Computed values

compound & method & remark & electron barrier from the lower sheet into the upper [eV] \\
\hline
1L-PbO/1L-PtSe$_{2}$ & r2SCAN+rVV10 with HSE06 band edges & - & 1.92 \\
MoTeSe on MgAl2Se4 & r2SCAN+rVV10 with HSE06 band edges & - & -0.865 \\
1L-Bi$_{2}$Te$_{2}$Se/1L-SnS$_{2}$ & r2SCAN+rVV10 with HSE06 band edges & - & -0.149 \\
1L-ZnPS$_{3}$/1L-MoS$_{2}$ & r2SCAN+rVV10 with HSE06 band edges & - & 0.797 \\
SnSe2 on ZrSSe & r2SCAN+rVV10 with HSE06 band edges & - & -0.128 \\
In2Se3-tet on WTe2 & r2SCAN+rVV10 with HSE06 band edges & - & -0.345 \\
1L-PtSeTe/1L-PtSe$_{2}$ & r2SCAN+rVV10 with HSE06 band edges & - & 0.244 \\
1L-GaSe/1L-HfNBr & r2SCAN+rVV10 with HSE06 band edges & - & 0.671 \\
MoO3 on PbI2 & r2SCAN+rVV10 with HSE06 band edges & unreliable, as it has next to no gap & -1.87 \\
1L-PtTe$_{2}$/1L-In2Se3-tet & r2SCAN+rVV10 with HSE06 band edges & - & 0.0439 \\
1L-SnS$_{2}$/1L-Bi$_{2}$Te$_{3}$ & r2SCAN+rVV10 with HSE06 band edges & - & 0.221 \\
BiBrTe on ZrS3 & r2SCAN+rVV10 with HSE06 band edges & - & 0.0951 \\
MgCl2 on GeH & r2SCAN+rVV10 with HSE06 band edges & - & 1.41 \\
Mo0.5W0.5S2 on PtSeTe & r2SCAN+rVV10 with HSE06 band edges & - & -0.230 \\
PtS2 on PtTeS & r2SCAN+rVV10 with HSE06 band edges & - & 0.922 \\
PtSTe on HfSSe & r2SCAN+rVV10 with HSE06 band edges & - & 0.909 \\
InSe on ZrNI & r2SCAN+rVV10 with HSE06 band edges & - & 0.172 \\
1L-GeI$_{2}$/1L-WSe$_{2}$ & r2SCAN+rVV10 with HSE06 band edges & - & -0.0726 \\
1L-ZrNCl/1L-BiI$_{3}$ & r2SCAN+rVV10 with HSE06 band edges & - & 0.115 \\
1L-SnSe$_{2}$/1L-WSeS & r2SCAN+rVV10 with HSE06 band edges & - & -1.05 \\
1L-PtSeTe/1L-HfNCl & r2SCAN+rVV10 with HSE06 band edges & - & 0.435 \\
In2Se3-oct on SnSb2Te4 & r2SCAN+rVV10 with HSE06 band edges & unreliable, as it has next to no gap & -0.774 \\
1L-BiOCl/1L-BiOBr & r2SCAN+rVV10 with HSE06 band edges & - & 0.0526 \\
1L-HfSSe/1L-HfS$_{3}$ & r2SCAN+rVV10 with HSE06 band edges & - & -0.148 \\
1L-MgCl$_{2}$/1L-MoS$_{2}$ & r2SCAN+rVV10 with HSE06 band edges & - & 2.42 \\
1L-WTeSe/1L-PtTe$_{2}$ & r2SCAN+rVV10 with HSE06 band edges & - & 0.0500 \\
1L-MoSi$_{2}$N$_{4}$/1L-GeS & r2SCAN+rVV10 with HSE06 band edges & - & -0.500 \\
1L-MoSeS/1L-PbI$_{2}$ & r2SCAN+rVV10 with HSE06 band edges & - & -0.0996 \\
Ca(OH)2 on BiBrTe & r2SCAN+rVV10 with HSE06 band edges & - & 3.45 \\
1L-Bi$_{2}$Te$_{2}$S/1L-PtSe$_{2}$ & r2SCAN+rVV10 with HSE06 band edges & - & -0.786 \\
1L-PtS$_{2}$/1L-MoTeS & r2SCAN+rVV10 with HSE06 band edges & - & 0.447 \\
1L-GaS/1L-Bi$_{2}$Te$_{2}$Se & r2SCAN+rVV10 with HSE06 band edges & - & 1.45 \\